First-principles data

We ran Boltzmann equation in PET-MAD, on a structure that the potential relaxed and DFT didn't on cesium zinc antimonide (CsZnSb2) in P2_1/c (temperature: 300) and found that its off-diagonal share of the lattice thermal conductivity at 300 K in an MLIP-based BTE calculation is 31 %, its relative weight of the four-phonon channel in the scattering of phonons that carry heat, from MLIP-based Boltzmann transport at 300 K is 26 % and its phonon mean free path at 50% cumulative lattice thermal conductivity at 300 K (BTE, machine-learning potential) is 5.1 nm.